Simulation summary

According to r2SCAN meta-GGA, tetragonal Ba2SeO5 (I4mm, no. 107) has a computed Kane energy of the transition across the least direct gap of 0.00 eV.

At the r2SCAN, with independent particles level, FeCo5Al4 (R-3m) shows a film's extinction coefficient k at 365 nm of 2.04 and a film's refractive index n at 365 nm of 2.09.

According to Boltzmann transport with scattering in proportion to the density of states (r2SCAN's bands fitted to HSE06's, with spin-orbit coupling), Sr2Cu2ZrS5 (C2/m) (temperature: 900, bands: hse06, doping: 19) has a Seebeck coefficient with 10¹⁹ electrons per cm³ at 900 K, with scattering in proportion to the density of states of -359 μV/K and a Seebeck coefficient with 10¹⁹ holes per cm³ at 900 K, with scattering in proportion to the density of states of 399 μV/K.

According to r2SCAN meta-GGA, tetragonal magnesium mercury fluoride Mg2HgF6 (P4_2/mnm, no. 136) has a static permittivity of 6.9.

According to r2SCAN meta-GGA, Sc8C3OS4 (R-3m) has an energy of formation of -1.85 eV/atom.

At the r2SCAN+D4, with independent particles level, trigonal Bi3TeS2 (P-3m1, no. 164) shows a film's extinction coefficient k at 193 nm of 1.43 and a film's refractive index n at 193 nm of 0.78.

According to r2SCAN+rVV10, the (0001) surface of FeGa2Se4 (P-3m1) has a surface energy of 0.13 J/m2.

At the a model fitted to full electron-phonon transport (PBEsol, on bands fitted to HSE06's, with spin-orbit coupling) level, trigonal Mg2Ga2Se4S (P-3m1, no. 164) shows a best power factor with holes, as a mean over directions, by a model fitted to full matrix elements of 2.1 μW/(cm K²).